DFT results

MACE-MPA-0 (machine-learned potential) run on InAl2N3 (space group Cm, no. 8), ε_biax = -1.2% in the (010) plane finished: volume = 12.0 Å³/atom